r²SCANh run on Ca1 K1 P1 [No. 216] finished: heat of formation = -0.8 eV atom⁻¹
DFT-HSE06 run on P1 Ru1 Ta1 [No. 62] finished: calculated bandgap energy = 0.0 eV
DFT-r2SCAN run on As2 Cs1 O8 Ru1 [No. 12] finished: magnetization M = 0.0 μ_B/atom
DFT-r2SCAN run on Al2 Ni2 Si1 [No. 156] finished: magnetization M = 0.0 μ_B/atom
DFT-r2SCAN run on B4 Mo1 V1 [No. 166] finished: compression modulus = 304 GPa
DFT-r2SCAN run on CsCl-type ScIr finished: magnetization M = 0.0 μ_B/atom
DFT-PBEsol run on Ca1 Cl6 Li1 Rh1 [No. 163], compare: mixture finished: E_g (PBEsol) = 1.68 eV
DFT-r2SCAN run on Ir1 Li1 Te2 [No. 166] finished: magnetization M = 0.0 μ_B/atom